Q: What does DFT (r2SCAN) give for La3Rh2Pd2Sn4 (Immm)?
A: The real part of the relative permittivity at 633 nm is 2.5 and the optical dielectric constant (imaginary part, 633 nm) is 13.

Q: What does DFT (r2SCAN) give for La2Au6In (P-3m1)?
A: The real part of the relative permittivity at 633 nm is -7.6 and the optical dielectric constant (imaginary part, 633 nm) is 18.